First-principles data

GW (G0W0 from r²SCAN) run on AlBCu2Se4 [I-4] finished: computed energy gap = 2.71 eV
r²SCAN+U run on EuO8ThV2 [I-4m2] finished: spin wave (SW) bandwidth W_SW = 0.75 meV
r2SCAN meta-GGA run on RbCoUS3 [Cmcm] finished: orbital-resolved DOS at E_F for Co 3d (eV⁻¹ per Co atom) = 0.18, orbital-resolved DOS at E_F for U 6d (eV⁻¹ per U atom) = 0.12, orbital-resolved DOS at E_F for U 5f (eV⁻¹ per U atom) = 1.06, orbital-resolved DOS at E_F for S 3p (eV⁻¹ per S atom) = 0.044
r²SCAN+rVV10 with HSE06 band edges run on Nb(110) on LiAlO2(100) (γ-LiAlO2 structure) finished: φ_Bn = 2.14 eV
HSE06 with spin–orbit coupling run on As2S2Se [P21/c], p-type conduction finished: (PF/τ)_max (900 K) = 36 ×10¹⁰ W/(m K² s)
DD-RSH-CAM run on orthorhombic Ca2Sn, vacancy on the Sn sublattice (V_Sn) (remark: further charges may be stable) finished: (2+/1+) CTL above the VBM = 0.07 eV, (2+/1+) CTL below the CBM = 0.26 eV, (1+/0) CTL above the VBM = 0.29 eV, (1+/0) CTL below the CBM = 0.03 eV
r2SCAN meta-GGA run on CsH6IrZn [P312] finished: size of the Ir NMR quadrupolar coupling C_Q = 52.6 MHz, highest pure quadrupole resonance frequency of iridium = 26.3 MHz
r²SCAN with spin–orbit coupling run on IrNi5Pt6 [Immm] finished: orbital moment of Ir for c-axis magnetisation = 0.093 μ_B, μ_orb of Ir (spins ∥ b) = 0.124 μ_B